Relaxed structures from a DFT study of interstitial O near the interface of SiO2 on 4H-SiC(1-100)

They can include metastable forms and reference structures, such as a clean host or a free molecule. Learned potentials proposed many of the starting structures, and made any amorphous part.

A periodic cell (C80H4O70Si112, net moment 2 μB), relaxed in r2SCAN:
266
Lattice="12.3112 0 0 0 10.0772 0 -0.1149 0.7693 25.09" pbc="T T T"
Si 7.632 5.159 0.194
Si 4.542 5.262 0.179
C 7.767 7.065 0.208
C 1.505 7.18 0.242
C 4.617 7.173 0.168
H 3.039 10.026 0.188
Si 1.492 5.288 0.313
Si 10.759 5.141 0.35
C 10.751 7.034 0.369
Si 6.122 2.664 1.13
Si 3.038 2.774 1.12
C 9.164 4.54 1.133
C 6.088 4.56 1.062
Si 6.167 7.737 1.072
Si 3.066 7.754 1.141
C 9.185 9.654 1.148
Si -0.005 2.651 1.163
Si 9.197 2.697 1.23
C 0 4.536 1.176
C 3.044 4.667 1.187
Si 9.218 7.756 1.194
Si 12.29 7.757 1.182
C 3.036 9.621 1.208
C 12.237 9.636 1.193
C 6.137 9.553 1.387
Si 1.497 0.189 2.049
Si 4.569 0.197 2.042
C 1.538 2.082 2.034
C 4.565 2.09 1.992
Si 7.677 0.191 2.081
Si 10.722 0.183 2.086
C 7.648 2.079 2.07
C 10.752 2.078 2.074
Si 6.119 5.196 2.886
Si 9.188 5.209 2.919
C 3.061 7.129 2.927
C 6.155 7.09 2.878
C 9.214 7.107 2.947
C 12.292 7.099 2.944
Si 3.054 5.241 2.952
Si 12.291 5.198 2.951
Si 1.52 2.701 3.82
Si 4.58 2.698 3.796
Si 7.661 2.696 3.833
Si 10.749 2.699 3.838
C 1.518 4.591 3.845
C 4.59 4.587 3.811
C 7.656 4.582 3.808
C 10.735 4.587 3.82
Si 1.518 7.741 3.829
Si 4.608 7.743 3.795
Si 7.671 7.729 3.818
Si 10.753 7.728 3.837
C 1.501 9.629 3.829
C 4.586 9.633 3.832
C 10.737 9.617 3.848
C 7.679 9.618 3.853
Si 3.044 0.177 4.715
Si 6.128 0.178 4.712
Si 9.211 0.176 4.74
Si 12.281 0.179 4.724
C 3.05 2.073 4.702
C 6.119 2.072 4.693
C 9.208 2.073 4.723
C 12.287 2.077 4.714
Si 1.51 5.22 5.621
Si 4.593 5.218 5.589
Si 7.665 5.218 5.591
Si 10.742 5.22 5.601
C 1.515 7.115 5.613
C 4.601 7.114 5.582
C 7.674 7.111 5.596
C 10.75 7.111 5.612
Si 3.047 2.699 6.476
Si 6.128 2.696 6.464
Si 9.213 2.7 6.498
Si 12.28 2.701 6.49
C 3.056 4.589 6.501
C 6.125 4.584 6.47
C 9.209 4.589 6.488
C 12.272 4.591 6.503
Si -0.028 7.737 6.508
Si 3.061 7.735 6.491
Si 6.138 7.737 6.48
Si 9.212 7.737 6.497
C -0.03 9.625 6.502
C 3.045 9.624 6.492
C 6.135 9.625 6.487
C 9.217 9.625 6.511
C 4.591 2.071 7.334
C 1.5 2.074 7.364
C 7.667 2.073 7.36
C 10.753 2.082 7.403
Si 1.506 10.256 7.384
Si 4.591 10.252 7.362
Si 7.674 10.257 7.379
Si 10.753 10.26 7.404
Si 6.125 5.218 8.241
Si 3.056 5.216 8.289
Si 9.211 5.222 8.27
Si 12.265 5.22 8.288
C -0.035 7.113 8.294
C 3.064 7.111 8.278
C 6.147 7.11 8.251
C 9.214 7.115 8.275
Si 1.49 2.692 9.136
Si 4.596 2.698 9.088
Si 7.666 2.701 9.13
C 7.659 4.589 9.105
C 4.599 9.61 9.13
Si 10.754 2.708 9.194
C 1.492 4.582 9.158
C 4.611 4.587 9.175
C 10.73 4.6 9.218
Si 1.515 7.737 9.162
Si 4.624 7.726 9.15
Si 7.678 7.742 9.159
Si 10.733 7.743 9.192
C 1.502 9.624 9.165
C 7.683 9.627 9.153
C 10.759 9.632 9.184
C 3.055 2.042 9.923
C 6.112 2.064 9.968
C 9.198 2.074 10.03
Si 3.062 10.221 10.017
Si 6.131 10.257 10.004
C -0.013 2.093 10.118
Si -0.021 10.265 10.095
Si 9.219 10.268 10.056
Si 1.486 5.23 10.927
Si 7.65 5.229 10.853
C 1.52 7.121 10.941
C 4.667 7.107 10.938
C 7.684 7.128 10.945
Si 4.65 5.214 10.99
Si 10.722 5.252 11.027
C 10.715 7.145 11.003
Si 3.039 2.694 11.622
Si 6.07 2.67 11.723
Si 9.212 2.68 11.804
C 3.036 4.582 11.755
C 9.124 4.556 11.783
Si 3.112 7.692 11.785
Si -0.028 7.759 11.821
Si 6.176 7.795 11.84
C 3.076 9.563 11.803
C 6.14 9.669 11.772
C 9.223 9.688 11.848
Si -0.013 2.749 11.938
C 6.21 4.544 11.866
C -0.043 4.644 11.937
Si 9.178 7.811 11.885
C -0.017 9.621 11.893
C 4.518 2.084 12.601
C 7.606 2.11 12.641
C 1.614 2.044 12.659
C 10.737 2.083 12.726
Si 1.571 10.216 12.698
Si 4.594 10.27 12.663
Si 7.651 10.322 12.684
Si 10.764 10.287 12.803
O 8.701 4.938 13.156
O 3.282 6.921 13.241
O 12.242 7.101 13.324
Si 7.158 4.443 13.532
Si 2.991 5.329 13.462
O 6.385 7.487 13.47
O 8.976 7.556 13.519
Si 0.081 5.502 13.625
H 10.667 2.474 13.751
O 7.311 2.83 13.894
O 2.125 2.516 13.96
Si 3.769 2.769 14.136
H 4.628 9.813 14.068
O 1.563 5.241 14.206
O 1.726 9.71 14.229
O 7.611 9.713 14.199
O 4.008 4.397 14.334
Si 7.657 8.083 14.346
O 10.826 9.824 14.376
O 11.377 5.083 14.807
O 6.655 5.12 14.874
O 4.205 2.074 15.501
Si 1.763 8.997 15.675
O 2.796 7.738 15.754
O 7.651 7.805 15.94
Si 11.19 9.407 15.904
O 0.239 8.517 15.974
Si 11.33 4.682 16.374
Si 6.113 5.162 16.393
O 11.014 3.095 16.465
O 5.083 6.415 16.457
O 9.959 8.662 16.607
O 11.512 0.613 16.816
Si 3.996 7.53 16.84
O 2.283 10.1 16.757
Si 4.198 2.841 16.929
O 5.488 3.787 16.968
O 2.955 3.862 17.094
O 0.448 4.932 17.135
O 10.123 5.458 17.097
O 4.629 9.032 17.101
Si 8.508 8.35 17.246
O 7.422 5.27 17.286
Si 11.696 2.035 17.481
O 0.936 2.426 17.717
Si 3.59 10.154 17.729
Si 1.531 3.931 17.837
O 4.172 1.577 17.947
Si 8.801 5.54 18.028
O 7.785 9.646 17.955
O 3.273 7.101 18.231
O 8.675 7.149 18.359
O 11.034 2.153 18.944
O 8.901 4.38 19.175
O 3.186 9.595 19.198
O 1.802 4.345 19.373
Si 8.033 10.214 19.49
Si 3.343 8.018 19.568
O 9.607 9.793 19.613
O 7.915 1.795 19.763
O 4.82 7.788 20.173
Si 8.563 3.251 20.324
O 11.702 8.163 20.372
Si 11.283 2.169 20.546
O 2.095 7.603 20.477
O 7.034 9.321 20.461
Si 10.677 9.382 20.75
Si 1.21 4.346 20.876
O 0.203 3.089 21.026
O 11.54 0.649 21.056
O 9.906 2.796 21.118
O 0.395 5.743 21.079
Si 0.624 7.349 21.086
Si 6.12 8.095 21.076
O 6.921 6.691 21.266
O 7.781 4.181 21.449
O 2.447 4.146 21.938
O 9.669 8.989 21.944
O 5.808 2.044 22.154
Si 7.797 5.653 22.168
O 9.236 6.435 22.355
O 5.523 8.44 22.534
O 0.665 7.912 22.588
Si 9.373 7.903 23.07
O 2.981 9.026 23.159
Si 2.757 4.501 23.485
O 7.72 0.97 23.705
Si 6.19 1.544 23.672
O 7.313 5.464 23.719
Si 1.441 8.811 23.66
Si 4.519 8.956 23.666
O 0.79 10.317 23.694
O 4.108 5.41 23.755
O 10.514 0.882 23.886
O 1.471 5.414 23.906
O 8.001 8.262 23.913
O 5.048 10.493 23.948
H 10.7 5.489 24.031
O 10.658 8.127 24.042
Si 11.997 1.043 24.567
Si 9.078 1.222 24.571
O 2.875 3.252 24.561
O 6.038 2.764 24.725
O -0.079 2.662 24.771
O 9.088 2.84 24.814

A periodic cell (C80H4O70Si112, charge -2), relaxed in r2SCAN:
266
Lattice="12.3112 0 0 0 10.0772 0 -0.1149 0.7693 25.09" pbc="T T T"
Si 7.623 5.181 0.204
Si 4.555 5.298 0.175
C 7.761 7.079 0.233
C 4.625 7.209 0.167
H 3.07 10.03 0.196
Si 1.497 5.296 0.318
C 1.505 7.185 0.252
Si 10.753 5.148 0.36
C 10.751 7.04 0.385
Si 6.121 2.632 1.056
Si 3.054 2.775 1.123
C 9.163 4.541 1.141
C 6.085 4.561 1.059
Si 3.084 7.767 1.135
Si 6.168 7.832 1.083
Si -0.006 2.651 1.17
Si 9.185 2.69 1.231
C 0 4.538 1.181
C 3.05 4.675 1.187
Si 9.212 7.773 1.2
Si 12.293 7.763 1.188
C 3.048 9.627 1.219
C 12.239 9.641 1.208
C 9.187 9.658 1.167
C 6.147 9.598 1.319
Si 1.513 0.192 2.045
Si 4.641 0.174 2.009
C 1.541 2.087 2.039
C 4.572 2.087 1.985
Si 7.618 0.166 2.051
Si 10.709 0.183 2.088
C 7.642 2.074 2.062
C 10.753 2.08 2.083
Si 3.061 5.245 2.946
Si 6.119 5.198 2.873
Si 9.185 5.21 2.917
C 3.065 7.132 2.933
C 6.156 7.076 2.887
Si 12.292 5.199 2.951
C 9.216 7.106 2.958
C 12.295 7.099 2.954
Si 1.526 2.7 3.816
Si 4.586 2.69 3.772
Si 7.657 2.687 3.81
Si 10.747 2.696 3.837
C 1.52 4.591 3.849
C 4.591 4.58 3.814
C 7.657 4.576 3.811
C 10.737 4.587 3.826
Si 1.526 7.744 3.824
Si 7.662 7.737 3.811
Si 10.751 7.73 3.835
Si 4.622 7.751 3.786
C 1.504 9.63 3.836
C 4.579 9.635 3.844
C 7.694 9.621 3.869
C 10.742 9.617 3.86
Si 3.055 0.172 4.709
Si 6.132 0.169 4.697
Si 9.207 0.17 4.737
Si 12.284 0.178 4.72
C -0.021 2.076 4.72
C 3.054 2.071 4.704
C 6.121 2.067 4.693
C 9.209 2.07 4.726
Si 1.513 5.219 5.615
Si 4.596 5.216 5.578
Si 7.664 5.216 5.58
Si 10.742 5.218 5.596
C 1.517 7.114 5.62
C 4.602 7.112 5.589
C 7.676 7.108 5.604
C 10.752 7.109 5.62
Si 6.129 2.691 6.45
Si -0.029 2.698 6.485
Si 3.05 2.695 6.466
Si 9.213 2.696 6.488
C 3.058 4.586 6.504
C 6.126 4.58 6.473
C 9.21 4.586 6.492
C 12.274 4.589 6.508
Si -0.026 7.736 6.504
Si 3.065 7.734 6.486
Si 6.139 7.735 6.474
Si 9.211 7.736 6.493
C -0.027 9.623 6.509
C 3.043 9.622 6.504
C 6.137 9.622 6.494
C 9.224 9.623 6.524
C 4.594 2.068 7.336
C 1.502 2.071 7.369
C 7.668 2.07 7.362
C 10.755 2.08 7.408
Si 4.594 10.248 7.356
Si 1.508 10.253 7.383
Si 7.676 10.252 7.373
Si 10.755 10.257 7.403
Si 6.127 5.213 8.233
Si 3.058 5.213 8.283
Si 9.212 5.219 8.264
Si 12.266 5.217 8.284
C -0.034 7.11 8.3
C 3.064 7.107 8.285
C 6.148 7.106 8.257
C 9.216 7.112 8.281
Si 1.492 2.688 9.131
Si 4.598 2.694 9.081
Si 7.667 2.696 9.123
C 7.66 4.585 9.108
Si 4.626 7.722 9.148
C 4.6 9.606 9.135
Si 10.755 2.704 9.189
C 1.493 4.579 9.161
C 4.612 4.583 9.177
C 10.731 4.596 9.222
Si 1.517 7.734 9.161
Si 7.679 7.738 9.157
Si 10.735 7.739 9.19
C 1.502 9.621 9.173
C 7.684 9.623 9.159
C 10.762 9.628 9.192
C 3.057 2.038 9.925
C 6.113 2.059 9.97
C 9.199 2.07 10.033
Si 3.064 10.217 10.015
Si 6.132 10.252 10.002
C -0.011 2.088 10.121
Si -0.021 10.261 10.096
Si 9.22 10.263 10.055
Si 7.651 5.224 10.85
Si 1.486 5.226 10.924
C 1.521 7.117 10.947
C 4.667 7.103 10.943
C 7.684 7.123 10.95
Si 4.651 5.209 10.985
Si 10.721 5.247 11.024
C 10.715 7.141 11.007
Si 3.039 2.689 11.62
Si 6.07 2.665 11.719
Si 9.212 2.675 11.801
C 3.036 4.578 11.756
C 9.124 4.552 11.785
Si 3.113 7.687 11.785
Si -0.028 7.753 11.823
Si 6.178 7.79 11.841
C 3.078 9.559 11.806
C 6.141 9.665 11.775
Si -0.013 2.744 11.933
C 6.21 4.538 11.867
C -0.043 4.639 11.938
Si 9.179 7.806 11.886
C -0.017 9.616 11.899
C 9.225 9.684 11.852
C 4.518 2.081 12.605
C 7.606 2.105 12.642
C 1.614 2.039 12.658
C 10.737 2.078 12.728
Si 1.571 10.21 12.698
Si 4.595 10.266 12.663
Si 7.652 10.316 12.685
Si 10.764 10.282 12.807
O 8.699 4.933 13.16
O 3.281 6.918 13.245
O 12.239 7.093 13.328
Si 7.154 4.438 13.53
Si 2.989 5.326 13.46
O 6.387 7.485 13.473
O 8.979 7.551 13.521
Si 0.079 5.493 13.623
H 10.669 2.471 13.752
O 7.312 2.825 13.896
O 2.122 2.511 13.961
Si 3.766 2.765 14.138
H 4.629 9.812 14.07
O 1.562 5.236 14.205
O 1.728 9.705 14.23
O 7.613 9.708 14.202
O 4.003 4.394 14.336
Si 7.66 8.076 14.352
O 10.825 9.826 14.384
O 11.376 5.07 14.805
O 6.64 5.113 14.868
O 4.194 2.075 15.506
Si 1.764 8.994 15.678
O 2.792 7.733 15.761
O 7.654 7.79 15.94
Si 11.184 9.395 15.913
O 0.24 8.512 15.971
O 11.021 3.067 16.443
Si 11.321 4.658 16.372
Si 6.104 5.161 16.391
O 5.074 6.413 16.451
O 9.961 8.629 16.599
O 11.499 0.593 16.836
O 2.282 10.101 16.751
Si 4.188 2.839 16.939
Si 3.991 7.527 16.853
O 5.476 3.786 16.961
O 2.946 3.861 17.11
O 0.437 4.913 17.133
O 10.107 5.423 17.085
O 4.622 9.031 17.101
O 7.414 5.272 17.273
Si 8.512 8.323 17.259
Si 11.69 2.023 17.489
O 0.936 2.408 17.701
Si 3.582 10.149 17.739
O 4.162 1.571 17.947
Si 1.518 3.917 17.852
O 7.791 9.62 17.949
Si 8.792 5.497 18.04
O 3.273 7.098 18.24
O 8.687 7.114 18.358
O 11.038 2.173 18.944
O 8.881 4.312 19.14
O 3.159 9.587 19.193
O 1.768 4.33 19.385
Si 8.022 10.211 19.493
Si 3.339 8.016 19.588
O 9.601 9.779 19.61
O 7.92 1.785 19.688
O 4.818 7.804 20.172
Si 8.498 3.224 20.354
O 11.694 8.166 20.373
O 7.028 9.313 20.443
O 2.079 7.594 20.471
Si 11.251 2.171 20.557
Si 10.669 9.386 20.757
Si 1.186 4.348 20.9
O 11.549 0.65 21.031
O 0.16 3.107 21.042
O 9.859 2.75 21.118
O 0.376 5.75 21.079
Si 0.612 7.356 21.102
Si 6.111 8.116 21.104
O 6.931 6.724 21.263
O 7.845 4.275 21.417
O 2.425 4.156 21.945
O 6.073 2.17 21.997
O 9.678 9.023 21.964
Si 7.813 5.699 22.175
O 9.254 6.485 22.351
O 0.66 7.923 22.594
O 5.504 8.419 22.55
Si 9.374 7.937 23.094
O 2.974 9.02 23.159
Si 6.186 1.65 23.442
Si 2.764 4.511 23.494
O 7.705 0.951 23.727
O 7.335 5.509 23.721
Si 1.449 8.82 23.671
Si 4.534 9.059 23.667
O 0.773 10.318 23.702
O 4.099 5.434 23.755
O 5.011 10.581 23.827
O 10.501 0.883 23.905
O 1.468 5.422 23.909
O 8.007 8.269 23.931
H 10.697 5.5 24.04
O 10.668 8.141 24.057
Si 11.977 1.041 24.579
Si 9.031 1.219 24.568
O 6.029 2.817 24.646
O 2.86 3.263 24.565
O -0.081 2.661 24.781
O 9.11 2.843 24.82

A periodic cell (C80H4O70Si112, charge +1, net moment 1 μB), relaxed in HSE06:
266
Lattice="12.3112 0 0 0 10.0772 0 -0.1149 0.7693 25.09" pbc="T T T"
O 8.647 4.543 0.016
C 7.734 7.086 0.124
C 4.63 7.18 0.148
Si 4.458 5.261 0.18
C 1.504 7.15 0.243
H 3.05 10.012 0.185
Si 1.512 5.26 0.345
C 10.722 6.943 0.332
Si 10.914 5.053 0.37
C 6.016 4.576 1.018
Si 6.13 2.684 1.126
Si 3.051 2.759 1.129
Si 3.067 7.751 1.146
Si 6.13 7.805 1.111
Si 0.037 2.598 1.197
C 9.418 4.404 1.218
C 0.092 4.492 1.238
C 3.039 4.653 1.211
Si 9.215 7.732 1.24
Si 12.3 7.729 1.197
C 3.068 9.612 1.207
C 9.215 9.604 1.201
C 12.261 9.589 1.208
C 6.187 9.661 1.168
Si 9.3 2.574 1.295
Si 4.607 0.201 2.039
C 4.587 2.093 2.002
Si 10.767 0.122 2.131
Si 1.527 0.161 2.065
Si 7.685 0.176 2.108
C 1.575 2.048 2.054
C 10.827 1.991 2.133
C 7.672 2.074 2.064
Si 6.122 5.209 2.855
Si 9.209 5.184 2.937
C 3.069 7.119 2.923
C 6.163 7.109 2.858
C 12.293 7.068 2.945
Si 0.005 5.167 2.984
Si 3.06 5.229 2.97
C 9.212 7.077 2.958
Si 1.541 2.68 3.837
Si 4.596 2.696 3.803
Si 7.674 2.689 3.833
C 4.61 4.587 3.802
C 7.653 4.579 3.784
C 10.752 4.557 3.829
Si 1.527 7.724 3.837
Si 4.609 7.741 3.801
Si 7.675 7.725 3.833
C 1.519 9.608 3.834
C 4.613 9.627 3.808
Si 10.777 2.666 3.868
C 1.539 4.572 3.869
Si 10.765 7.7 3.86
C 7.685 9.608 3.853
C 10.755 9.578 3.877
Si -0.01 0.158 4.742
Si 3.067 0.167 4.712
Si 6.14 0.174 4.718
Si 9.221 0.16 4.748
C 0.001 2.054 4.731
C 3.073 2.062 4.705
C 6.135 2.065 4.688
C 9.219 2.058 4.721
Si 1.523 5.204 5.638
Si 4.605 5.21 5.588
Si 7.668 5.208 5.585
Si 10.752 5.197 5.612
C 1.522 7.099 5.611
C 4.61 7.107 5.574
C 7.678 7.1 5.592
C 10.757 7.085 5.617
Si -0.016 2.687 6.5
Si 3.061 2.689 6.48
Si 6.14 2.688 6.463
Si 9.221 2.687 6.499
C -0.029 4.575 6.506
C 3.072 4.579 6.499
C 6.134 4.576 6.461
C 9.212 4.575 6.478
Si -0.019 7.721 6.513
Si 3.069 7.726 6.489
Si 6.143 7.731 6.48
Si 9.218 7.724 6.499
C -0.017 9.608 6.505
C 3.061 9.613 6.48
C 6.144 9.617 6.48
C 9.225 9.612 6.506
C 4.605 2.062 7.325
C 1.516 2.062 7.36
C 7.676 2.064 7.351
C 10.762 2.071 7.396
Si 1.52 10.246 7.381
Si 4.602 10.245 7.358
Si 7.683 10.249 7.375
Si 10.762 10.249 7.401
Si 6.132 5.211 8.235
C 6.152 7.103 8.241
Si 3.066 5.209 8.287
Si 9.216 5.213 8.264
Si 12.27 5.21 8.29
C -0.03 7.102 8.289
C 3.07 7.103 8.268
C 9.218 7.105 8.266
Si 1.499 2.684 9.129
Si 4.605 2.693 9.08
Si 7.673 2.696 9.122
C 1.5 4.574 9.146
C 7.664 4.582 9.092
Si 4.63 7.72 9.142
C 4.606 9.603 9.116
C 7.689 9.621 9.14
Si 10.761 2.7 9.187
C 4.619 4.582 9.164
C 10.733 4.592 9.208
Si 1.522 7.73 9.155
Si 7.683 7.736 9.15
Si 10.737 7.735 9.185
C 1.511 9.616 9.152
C 10.764 9.624 9.171
C 3.065 2.035 9.905
C 6.119 2.059 9.953
C 9.204 2.07 10.015
Si 3.071 10.216 10.004
Si 6.137 10.254 9.989
Si 9.224 10.264 10.043
C -0.005 2.085 10.099
Si -0.016 10.259 10.079
Si 7.652 5.225 10.841
Si 1.488 5.225 10.914
C 1.524 7.115 10.926
C 4.671 7.104 10.922
C 7.685 7.125 10.928
Si 4.655 5.211 10.977
Si 10.719 5.247 11.018
C 10.714 7.141 10.987
Si 3.045 2.692 11.602
Si 6.074 2.668 11.707
C 3.04 4.579 11.732
Si 9.214 2.68 11.788
C 6.211 4.541 11.847
C 9.121 4.558 11.781
Si 3.116 7.688 11.767
Si -0.026 7.753 11.802
Si 6.18 7.798 11.82
C 3.082 9.56 11.78
C 6.143 9.671 11.751
C 9.226 9.69 11.827
Si -0.006 2.745 11.915
C -0.041 4.64 11.915
Si 9.177 7.813 11.866
C -0.016 9.617 11.867
C 1.621 2.045 12.637
C 4.521 2.085 12.583
C 7.609 2.117 12.628
Si 4.596 10.273 12.641
C 10.742 2.083 12.699
Si 1.572 10.218 12.663
Si 7.653 10.329 12.658
Si 10.767 10.29 12.776
O 8.692 4.938 13.131
O 3.286 6.916 13.217
O 12.237 7.093 13.3
Si 2.988 5.328 13.437
O 6.385 7.496 13.444
Si 7.152 4.441 13.515
O 8.97 7.562 13.493
Si 0.081 5.498 13.603
H 10.676 2.469 13.725
O 2.125 2.513 13.92
O 7.316 2.829 13.865
H 4.633 9.819 14.045
Si 3.762 2.774 14.115
O 1.562 5.241 14.176
O 1.716 9.703 14.185
O 7.61 9.723 14.169
O 3.998 4.398 14.31
Si 7.654 8.097 14.314
O 10.825 9.842 14.349
O 6.619 5.114 14.848
O 11.383 5.074 14.785
O 4.187 2.099 15.492
Si 1.749 9.022 15.64
O 2.779 7.767 15.736
O 7.641 7.83 15.906
Si 11.178 9.44 15.88
O 0.228 8.556 15.958
Si 11.312 4.7 16.356
Si 6.082 5.184 16.368
O 10.974 3.123 16.473
O 5.053 6.438 16.453
O 9.943 8.703 16.579
O 2.275 10.153 16.682
O 11.483 0.645 16.792
Si 3.961 7.549 16.832
Si 4.175 2.862 16.921
O 5.454 3.82 16.965
O 2.919 3.862 17.112
O 0.422 4.944 17.131
O 10.104 5.497 17.05
O 4.589 9.046 17.118
O 7.398 5.303 17.247
Si 8.493 8.386 17.203
Si 11.651 2.056 17.479
O 0.885 2.444 17.736
Si 3.545 10.188 17.691
Si 1.493 3.941 17.842
O 4.159 1.592 17.931
O 7.765 9.684 17.908
Si 8.78 5.584 17.972
O 3.209 7.126 18.211
O 8.661 7.187 18.311
O 10.973 2.145 18.937
O 8.881 4.433 19.127
O 3.049 9.645 19.137
O 1.745 4.354 19.384
Si 7.958 10.283 19.43
Si 3.227 8.079 19.519
O 9.508 9.835 19.649
O 7.833 1.861 19.688
Si 8.485 3.31 20.249
O 4.693 7.909 20.154
O 1.997 7.656 20.445
O 11.63 8.202 20.378
O 6.907 9.454 20.399
Si 11.184 2.203 20.538
Si 10.599 9.413 20.75
Si 1.132 4.358 20.872
O 0.101 3.124 21.025
O 6.91 6.807 20.958
Si 6.041 8.183 20.965
O 11.426 0.691 21.088
O 9.8 2.845 21.081
O 0.336 5.767 21.073
Si 0.55 7.373 21.072
O 7.626 4.237 21.325
O 9.623 8.937 21.949
O 2.357 4.136 21.951
Si 7.569 5.73 21.971
O 9.029 6.386 22.389
O 5.537 8.364 22.499
O 0.594 7.904 22.594
Si 9.307 7.84 23.035
O 2.959 8.93 23.117
O 6.743 5.745 23.386
Si 2.68 4.485 23.492
Si 1.429 8.77 23.645
Si 4.503 8.919 23.59
O 0.809 10.286 23.715
O 3.996 5.438 23.762
O 4.99 10.481 23.751
O 10.528 0.786 23.918
O 7.676 0.897 23.883
O 1.4 5.381 23.943
O 8.014 8.34 23.96
H 10.827 5.393 24.055
O 10.56 8.017 24.06
Si 12.011 1.003 24.585
Si 6.195 1.115 24.555
Si 9.11 1.153 24.621
O 2.854 3.248 24.574
O 5.989 2.723 24.739
O -0.073 2.615 24.802
O 9.182 2.754 24.871
Si 7.119 6.034 24.933
